DFT results

Task: estimate the r2SCAN+rVV10 result for the reaction Ta-N-H* + TiCl4 → Ta-N-TiCl3* + HCl (next cycle's ligand exchange; following N-H* + TaCl5 → N-TaCl4* + HCl and then N-TaCl4* + NH3 → N-TaCl3(NH2)* + HCl and then N-TaCl3(NH2)* + NH3 → N-TaCl2(NH2)2* + HCl and then N-TaCl2(NH2)2* + NH3 → N-TaCl(NH2)3* + HCl and then N-TaCl(NH2)3* + NH3 → N-Ta(NH2)4* + HCl; the grafted Ta is bonded to one NH of the surface) on β-Si3N4(0001) functionalized with 6.0 NH2 and 6.0 NH per square nanometer (periodic cell with a 1.50 nm² cross section).
Answer: length of the new Ti-N bond in the product 1.88 Å